First-principles data

monoclinic MnRh3Pt (010) (P2_1/m, #11), 7.6 Å thin film | BEEF-vdW (remark: not the ground state) | density of electronic states g(E) within roughly 0.2 eV on either side of the Fermi level: 1.412 states/eV per atom | DOS spin polarization near EF: 16.29 % | largest single-site spin moment (m_max): 3.828 Bohr magnetons
SrNiSiN (P4/nmm), (100) surface, 3.7 Å film | PBEsol | density of electronic states g(E) within roughly 0.2 eV on either side of the Fermi level: 0.361 states/eV per atom
rhombohedral Sc4Ag2ZnGa (R-3m, #166) | PBEsol | density of electronic states g(E) within roughly 0.2 eV on either side of the Fermi level: 0.908 states/eV per atom | modulus of rigidity (Hill average): 34.67 GPa | Young's modulus (Voigt–Reuss–Hill average): 92.07 GPa | C11: 152.9 GPa | C12: 64.64 GPa | C13: 50.66 GPa
orthorhombic Zr3RhN (Cmcm, #63) | HSE06 | density of electronic states g(E) within roughly 0.2 eV on either side of the Fermi level: 0.344 states/eV per atom
1T-PdSe2 (11-20), 7.5 Å thin film | HISS | density of electronic states g(E) within roughly 0.2 eV on either side of the Fermi level: 0.311 states/eV per atom
tetragonal Mg2La3In (P4/mmm, #123) | r2SCAN+rVV10 | density of electronic states g(E) within roughly 0.2 eV on either side of the Fermi level: 1.115 states/eV per atom
Hf2ZrCN2 (Immm), (100) surface, 9.7 Å film | PBEsol | density of electronic states g(E) within roughly 0.2 eV on either side of the Fermi level: 0.375 states/eV per atom
orthorhombic Cr2Pd6Ni (010) (Fmmm, #69), 11.1 Å thin film | PBEsol (remark: not the ground state) | density of electronic states g(E) within roughly 0.2 eV on either side of the Fermi level: 1.271 states/eV per atom | DOS spin polarization near EF: 58.81 % | largest single-site spin moment (m_max): 2.309 Bohr magnetons